r2SCAN with HSE06 band edges run on YSc5N6 (C2/m, No. 12), native nitrogen interstitial (N_i) (remark: further charges may be stable) finished: unpaired-electron count n_unp at a net charge of +3 = 0.00